{"compound": "B2 RuGa", "space_group": "Pm-3m", "method": "vdW-DF-cx", "density of states within about 0.2 eV of the Fermi level [states/eV per atom]": 0.874, "mean Fermi velocity [10⁵ m/s]": 4.897, "Drude plasma energy (mean over directions) [eV]": 7.527, "resistivity times mean free path, ρλ (mean over directions) [10⁻¹⁶ Ω m²]": 5.696}
{"compound": "AuCuAl2", "space_group": "P3m1", "method": "PBE", "remark": "doubtful", "density of states within about 0.2 eV of the Fermi level [states/eV per atom]": 0.272}